Q: What does MACE-MPA-0 (machine-learned potential) give for Al3CN5Ti3 [P3m1]?
A: The E_form is -1.24 eV per atom.